{"formula": "clean Mo(110)", "case": "band of the wag of H bonded to Mo and Si (one mode per cell) at the reacting site after the step SiH3* → SiH2* + H* (earlier: SiH4 dissociates at its bond to H), supercell cross-section 1.1 nm²", "xc": "r²SCAN+rVV10", "remark": "not checked against measurements; the product may have lower forms", "infrared intensity (per cell, field normal to the surface) [km/mol]": 0.0}